Simulation summary

| Compound | System | Theory | Remark | Oxygen-17 quadrupolar coupling C_Q [MHz] | ηQ |
|---|---|---|---|---|---|
| reduced-density amorphous InGaZnO₄ (ρ = 5.53 g cm⁻³) | O atom (bonded to 2 Ga and 1 Zn; 2.92 Å from the defect) at an O vacancy holding two H (charge +2; as one H on metal and a hydroxyl; the missing O was bonded to 2 In and 1 Zn; nearest metals In at 2.1 Å, In at 2.1 Å, Zn at 2.6 Å, Zn at 3.6 Å and Zn at 3.6 Å) | DFT-r2SCAN | such values missed their lab check; a learned potential made the glass | 5.06 | 0.31 |